Computed values

| compound | case | method | remark | initial-state ΔBE(O 1s) vs. the O mean in the defect-free film [eV] | O 1s binding energy shift without final-state effects, relative to the same atom in the absence of the defect [eV] |
|---|---|---|---|---|---|
| amorphous In-Ga-O with In:Ga = 3:1 | O atom (bonded to 4 In; 3.24 Å from the defect) at an O vacancy holding one H (charge -1; as H on metal; the missing O was bonded to 3 In and 1 Ga; nearest metals Ga at 1.7 Å, In at 1.9 Å, In at 2.4 Å, In at 2.5 Å and In at 3.6 Å) | r2SCAN meta-GGA | not checked against measurements; a learned potential made the glass; it may ionize in a larger cell; metals trap two of the electrons, and in HSE06 such forms are almost never as stable as charge +1; without the cell's charged background, about 0.2 eV higher per unit of positive charge; with the core hole its sign may differ | -0.10 | -0.07 |
| amorphous Ga-Zn-O with Ga:Zn = 5:1 | O atom (bonded to 3 Ga; 3.63 Å from the defect) at interstitial H (charge +1; as a hydroxyl; nearest metals Ga at 2.3 Å, Ga at 2.4 Å, Ga at 2.7 Å, Ga at 2.9 Å and Ga at 3.0 Å) | r2SCAN meta-GGA | not checked against measurements; a learned potential made the glass; without the cell's charged background, about 0.2 eV higher per unit of positive charge; with the core hole its sign may differ | 0.26 | 0.19 |
| amorphous In-Ga-Zn oxide (In:Ga:Zn = 2:3:1) | O atom (bonded to 2 In and 2 Ga; 3.84 Å from the defect) at interstitial H (charge -1; as a hydroxyl; nearest metals In at 2.6 Å, Ga at 2.8 Å, In at 2.9 Å, Ga at 3.0 Å and In at 3.1 Å) | r2SCAN meta-GGA | not checked against measurements; a learned potential made the glass; metals trap two of the electrons, and in HSE06 such forms are almost never as stable as charge +1; includes a lasting rearrangement of the glass; without the cell's charged background, about 0.2 eV higher per unit of positive charge; with the core hole its sign may differ | 0.42 | 0.17 |
| amorphous In-Ga-O with In:Ga = 2:1 | O atom (bonded to 4 In; 2.24 Å from the defect) at interstitial H (charge +1; as a hydroxyl; nearest metals In at 2.5 Å, In at 2.5 Å, In at 2.6 Å, In at 2.9 Å and Ga at 3.0 Å) | r2SCAN meta-GGA | not checked against measurements; a learned potential made the glass; without the cell's charged background, about 0.2 eV higher per unit of positive charge; with the core hole its sign may differ | -0.21 | 0.00 |
| amorphous In-Ga-Zn oxide (In:Ga:Zn = 5:1:6) | O atom (bonded to 1 In, 1 Ga and 1 Zn; 3.88 Å from the defect) at an O vacancy holding one H (charge +1; as H on metal; the missing O was bonded to 2 In and 2 Zn; nearest metals Zn at 1.7 Å, In at 2.0 Å, In at 2.6 Å, Zn at 2.8 Å and Zn at 3.0 Å) | r2SCAN meta-GGA | not checked against measurements; a learned potential made the glass; without the cell's charged background, about 0.2 eV higher per unit of positive charge; with the core hole its sign may differ | -0.28 | 0.00 |
| amorphous Ga-Zn oxide (Ga:Zn = 1:1) | O atom (bonded to 1 Ga and 3 Zn; 3.50 Å from the defect) at interstitial H (charge +1; as a hydroxyl; nearest metals Ga at 2.4 Å, Zn at 2.6 Å, Ga at 2.7 Å, Zn at 2.9 Å and Ga at 3.1 Å) | r2SCAN meta-GGA | not checked against measurements; a learned potential made the glass; without the cell's charged background, about 0.2 eV higher per unit of positive charge; with the core hole its sign may differ | 0.63 | 0.03 |
| amorphous In-Ga-Zn oxide (In:Ga:Zn = 1:3:2) | O atom (bonded to 1 In and 2 Ga; 3.04 Å from the defect) at an O vacancy with one H 2.2 Å away (charge -1; as H on metal; the missing O was bonded to 3 Ga; the metals nearest to the vacant site are Ga at 1.6 Å, Ga at 1.6 Å, Ga at 2.5 Å, Ga at 3.2 Å and Ga at 3.3 Å) | r2SCAN meta-GGA | not checked against measurements; a learned potential made the glass; metals trap two of the electrons, and in HSE06 such forms are almost never as stable as charge +1; without the cell's charged background, about 0.2 eV higher per unit of positive charge; with the core hole its sign may differ | 0.03 | -0.03 |
| amorphous In-Zn oxide (In:Zn = 1:5) | O atom (bonded to 1 In and 2 Zn; 2.91 Å from the defect) at two interstitial H from a split H2 (charge 0; as one H on metal and a hydroxyl; the metals nearest to either H are Zn at 1.6 Å, Zn at 2.4 Å, Zn at 2.5 Å, In at 2.6 Å and In at 2.7 Å) | r2SCAN meta-GGA | not checked against measurements; a learned potential made the glass; includes a lasting rearrangement of the glass; with the core hole its sign may differ | -0.84 | -0.28 |
| amorphous In2O3 | O atom (bonded to 3 In; 2.53 Å from the defect) at an O vacancy (charge +2; the missing O was bonded to 4 In; nearest metals In at 2.5 Å, In at 2.5 Å, In at 2.5 Å, In at 2.7 Å and In at 3.5 Å) | r2SCAN meta-GGA | not checked against measurements; a learned potential made the glass; without the cell's charged background, about 0.2 eV higher per unit of positive charge; with the core hole its sign may differ | 0.01 | 0.47 |
| amorphous In-Ga-Zn-O (In:Ga:Zn = 1:3:6) | O atom (bonded to 1 Ga and 3 Zn; 3.42 Å from the defect) at interstitial H (charge +1; as a hydroxyl; nearest metals Zn at 2.5 Å, Zn at 2.5 Å, Zn at 2.6 Å, Ga at 3.1 Å and In at 3.6 Å) | r2SCAN meta-GGA | not checked against measurements; a learned potential made the glass; includes a lasting rearrangement of the glass; without the cell's charged background, about 0.2 eV higher per unit of positive charge; with the core hole its sign may differ | 0.47 | 0.16 |
| amorphous In-Ga-O with In:Ga = 1:5 | O atom (bonded to 1 In and 2 Ga; 3.82 Å from the defect) at interstitial H (charge +1; as a hydroxyl; nearest metals Ga at 2.5 Å, In at 2.6 Å, Ga at 2.6 Å, In at 2.6 Å and Ga at 2.7 Å) | r2SCAN meta-GGA | not checked against measurements; a learned potential made the glass; without the cell's charged background, about 0.2 eV higher per unit of positive charge; with the core hole its sign may differ | -0.06 | 0.03 |
| amorphous In-Zn-O with In:Zn = 5:1 | O atom (neighbours In at 2.17 Å (which has 6 O), In at 2.18 Å (4 O), In at 2.21 Å (6 O), In at 2.25 Å (5 O); 2.41 Å from the defect) at an O vacancy (charge 0; the missing O was bonded to 4 In; nearest metals In at 1.9 Å, In at 1.9 Å, In at 2.3 Å, In at 2.4 Å and In at 3.8 Å) | r2SCAN meta-GGA | not checked against measurements; a learned potential made the glass; it may ionize in a larger cell; with the core hole its sign may differ | 0.62 | 0.41 |
| amorphous In-Ga-O with In:Ga = 1:2 | O atom (bonded to 3 Ga; to 1 In and 3 Ga without the defect; 2.49 Å from the defect) at an O vacancy (charge +2; the missing O was bonded to 3 Ga; nearest metals Ga at 2.2 Å, Ga at 2.6 Å, Ga at 2.6 Å, Ga at 3.1 Å and Ga at 3.2 Å) | r2SCAN meta-GGA | not checked against measurements; a learned potential made the glass; includes a lasting rearrangement of the glass; without the cell's charged background, about 0.2 eV higher per unit of positive charge; with the core hole its sign may differ | 0.22 | 0.56 |
| amorphous Ga-Zn oxide (Ga:Zn = 2:1) | O atom (bonded to 2 Ga and 1 Zn; 2.69 Å from the defect) at an O vacancy (charge 0; the missing O was bonded to 3 Ga; nearest metals Ga at 1.3 Å, Ga at 1.8 Å, Ga at 2.9 Å, Zn at 3.4 Å and Ga at 3.5 Å) | r2SCAN meta-GGA | not checked against measurements; a learned potential made the glass; includes a lasting rearrangement of the glass; with the core hole its sign may differ | -0.58 | -0.29 |
| amorphous In-Ga-Zn-O (In:Ga:Zn = 3:1:2) | O atom (bonded to 3 In and 1 Ga; to 2 In and 2 Ga without the defect; 3.57 Å from the defect) at an O vacancy (charge +2; the missing O was bonded to 2 In, 1 Ga and 1 Zn; nearest metals In at 1.9 Å, Ga at 2.0 Å, In at 2.6 Å, In at 2.9 Å and Zn at 3.2 Å) | r2SCAN meta-GGA | not checked against measurements; a learned potential made the glass; includes a lasting rearrangement of the glass; without the cell's charged background, about 0.2 eV higher per unit of positive charge; with the core hole its sign may differ | -0.11 | -0.22 |
| amorphous In-Ga-Zn oxide (In:Ga:Zn = 3:2:1) | O atom (bonded to 1 Ga and 2 Zn; 3.80 Å from the defect) at an O vacancy holding two H (charge +2; as one H on metal and a hydroxyl; the missing O was bonded to 2 In and 1 Ga; nearest metals In at 2.0 Å, In at 2.1 Å, Ga at 2.8 Å, Ga at 3.0 Å and Ga at 3.4 Å) | r2SCAN meta-GGA | not checked against measurements; a learned potential made the glass; without the cell's charged background, about 0.2 eV higher per unit of positive charge; with the core hole its sign may differ | -0.20 | 0.00 |